First-principles data

1. As4Ni2Pd2TiZr2 in P1, triclinic, C atom occupying an As lattice site (7-fold site), site fraction 1/12: r2SCAN (remark: doubtful: a label or description may not fit the structure that was computed) mean distance between the dopant and its 7 nearest neighbours 2.440 Å